Calculated properties

crystal  space group  case  theory  cleavage energy [J/m²]
Cd₂SnBr₆  C2/m, No. 12  2D sheet, 1 layer  HSE06+D3  0.1